{"formula": "gaseous IrHCl3⁻", "case": "singlet, anion of: trichlorohydridoiridium", "xc": "ωB97X-D3(BJ)", "largest Cl-Ir-H angle [degrees]": 96}